DFT results

HISS predicts that N on O's site in amorphous In-Ga-Zn oxide (In:Ga:Zn = 5:1:6) (at an O site originally bonded to In at 2.14 Å, In at 2.20 Å, In at 2.21 Å) (remark: a learned potential made the glass; not checked against measurements, and a related check on crystals missed; a single hole may be bound too weakly; one site in one model) has a U_eff of -0.44 eV.
TASK gives an O vacancy near the interface of HfO2 on Si(001) (3.2 Å into the amorphous HfO2 from interface 2, the lower (001) face of Si against HfO2, at a site bonded to 3 Hf) (remark: one site in one model; not converged with the cell's size; a lower structure may be missing; the same calculation in HSE06 missed its lab check) an effective correlation energy U (negative for negative-U behavior), charge state +1 of 0.85 eV.
HSE gives near-interface oxygen vacancy in a-Al₂O₃/a-In₃GaZn₂O₈ (a-Al₂O₃ side, 4.2 Å from interface 2, site with 3 Al nearest neighbors) (remark: one site in one model; not converged with the cell's size; an unsure charge correction; a lower structure may be missing; this method missed its lab check) an effective correlation energy U (negative for negative-U behavior), charge state +1 of -1.14 eV.
HISS gives interstitial H near the Si₃N₄/Si(001) interface (amorphous Si₃N₄ layer, 4.3 Å away from interface 2, bonded to 1 nitrogen when the charge is +1 and to 1 silicon when it is -1) (remark: one site in one model; the same calculation in HSE06 missed its lab check) an effective correlation energy U (negative for negative-U behavior), charge state 0 of -3.76 eV.
HSE predicts that O_i defect in amorphous In-Ga-Zn oxide, cation ratio In:Ga:Zn = 1:1:2 (at a site where it rests at charge 0 as a peroxide ion, with O bonded to Ga at 2.14 Å, Zn at 2.16 Å, In at 2.22 Å, and O bonded to Ga at 1.91 Å, Zn at 2.10 Å, Zn at 2.11 Å) (remark: a learned potential made the glass; not checked against measurements, and a related check on crystals missed; a single hole may be bound too weakly; one site in one model) has a U_eff of -0.78 eV.
DD-PBE0 gives a single O₂ molecule in an interstitial position in amorphous 2:1 Ga-Zn oxide (site by a void, relaxed structure for q = 0: triplet O₂, zero metal coordination on each O) (remark: a learned potential made the glass; not checked against measurements, and a related check on crystals missed; one site in one model) a U_eff of -0.16 eV.
HISS gives near-interface oxygen vacancy in a-HfO₂/a-Al₂O₃ (0.5 Å deep in the a-Al₂O₃ layer measured from interface 2, bonded to 2 Al and 1 Hf) (remark: one site in one model; the same calculation in HSE06 missed its lab check) an effective correlation energy U (negative for negative-U behavior), charge state 0 of 2.33 eV and an effective correlation energy U (negative for negative-U behavior), charge state -1 of -0.17 eV.
HSE06+D3(BJ) gives an O dangling bond backed by one Al near the amorphous Al₂O₃/monolayer WSe₂ interface (1.0 Å deep in a-Al₂O₃, measured from interface 2) (remark: one site in one model; a nearby site is lower; a lower state of another sort isn't counted; the defect moves or rebonds away from this site; not converged with the cell's size; this method missed its lab check) an effective correlation energy U (negative for negative-U behavior), charge state 0 of -0.47 eV.
HSE gives an interstitial O2 molecule in amorphous In-Ga-Zn oxide (In:Ga:Zn = 2:1:2) (mean over sites beside voids) (remark: a learned potential made the glass; not checked against measurements, and a related check on crystals missed) a U_eff of 0.30 eV.
HSE predicts that an O vacancy near the interface of monoclinic ZrO₂ with its (001) face on amorphous SiO₂ (m-ZrO₂, 1.5 Å from interface 1, 3×Zr coordination) (remark: one site in one model; this method missed its lab check) has an effective correlation energy U (negative for negative-U behavior), charge state 0 of 0.89 eV and an effective correlation energy U (negative for negative-U behavior), charge state -1 of 0.60 eV.
HISS predicts that interstitial O in amorphous In-Ga-Zn oxide (In:Ga:Zn = 2:1:3) (at a site where it rests at charge 0 as a peroxide ion, with O bonded to Zn at 2.14 Å, In at 2.27 Å, In at 2.34 Å, and O bonded to Zn at 2.06 Å, Zn at 2.07 Å, Ga at 2.23 Å) (remark: a learned potential made the glass; not checked against measurements, and a related check on crystals missed; a single hole may be bound too weakly; one site in one model; includes a lasting rearrangement of the glass) has a U_eff of -1.29 eV.
HISS gives interstitial H near the a-HfO₂/a-In₂O₃ interface (amorphous In₂O₃ layer, 6.8 Å away from interface 2, bonded to 1 oxygen when the charge is +1 and to 2 indium when it is -1) (remark: one site in one model; not converged with the cell's size; its depth differs with its charge; the same calculation in HSE06 missed its lab check) an effective correlation energy U (negative for negative-U behavior), charge state 0 of -4.06 eV.